First-principles data

DFT (r2SCAN) gives a V_Se× center (site 2 of 6) in KP₂BiSe₆ (space group #4) (supercell of 40 atoms) a theoretical largest energy gap near the Fermi level of 1.718 eV and a theoretical E_gap (HOMO-LUMO) of 1.718 eV.
r2SCAN+rVV10 predicts that an Al_Ge center (site 1 of 2) in ScGe₂BiTe₅ (space group #160) (12.5% Al doping) has an average DOS within approximately ±0.4 eV of the Fermi level of 0.323 states/eV per atom.
hybrid DFT (HSE06) predicts that a Si_Mg× center in MgNiSi₃ (space group #107) (supercell of 25 atoms) has an average DOS within approximately ±0.4 eV of the Fermi level of 0.227 states/eV per atom.
DFT (r2SCAN) predicts that Mg₃ZrIr₄ (space group #123) has a cell length a of 4.443 Å and a c-axis lattice parameter of 6.269 Å.
DFT (PBEsol) predicts that AgMnZrS₄ (space group #74) (remark: not the ground state) has a net magnetic moment μ of 0.54 μ_B/atom.
hybrid DFT (HSE06) predicts that a V_Sb× center (site 2 of 4) in In₆AlSb₇ (space group #119) (supercell of 28 atoms) has a theoretical E_gap (HOMO-LUMO) of 0.000 eV.
DFT (PBEsol) gives Na₄FeO₃ (space group #9) a theoretical largest energy gap near the Fermi level of 0.483 eV and a theoretical E_gap (HOMO-LUMO) of 0.483 eV.
DFT (PBEsol) gives Al₂BP₃ (space group #8) a theoretical largest energy gap near the Fermi level of 0.774 eV and a theoretical E_gap (HOMO-LUMO) of 0.774 eV.
hybrid DFT (HSE06) predicts that a Cr_Mn center in Mn (space group #225) (1/27 substitution) has an average DOS within approximately ±0.4 eV of the Fermi level of 0.681 states/eV per atom.
DFT (r2SCAN) predicts that a S_Bi× center in SrBiBS₄ (space group #2) (supercell of 28 atoms) has a cell spin magnetic moment of 1 μ_B and a largest local spin magnetic moment μ_spin of 0.242 μ_B.
DFT (r2SCAN) gives AgAsSe (space group #62) a 589 nm reflectivity of 33.21 %, a k at 589 nm of 0.986, a refractive index n (λ = 193 nm) of 1.963 and a k at 193 nm of 1.482.
hybrid DFT (HSE06) gives a V_P× center in MnMoP₂ (space group #194) (supercell of 32 atoms) an average DOS within approximately ±0.4 eV of the Fermi level of 0.408 states/eV per atom, a spin polarization near the Fermi level of -40.25 %, a cell spin magnetic moment of 22.56 μ_B and a largest local spin magnetic moment μ_spin of 3.112 μ_B.